Computed values

Formula; Space group; Case; Functional; Vacuum work function [eV]
monoclinic Sc2Hf2N3 (scandium hafnium nitride); C2/m; (110) face, 9.1 Å film; DFT (r2SCAN); 3.58
orthorhombic VNbO4 (vanadium niobium oxide); Pbcn; (010) face, 17.2 Å film; DFT (PBEsol); 4.39
SrRuSi2 (strontium ruthenium silicide); -; thin film exposing the (010) face, about 8 Å thick (on the ordered crystal's own axes); hybrid DFT (HSE06); 3.55
rhombohedral Ag4In intermetallic; R-3m; (10-11) face, 10.3 Å film; DFT (r2SCAN); 4.02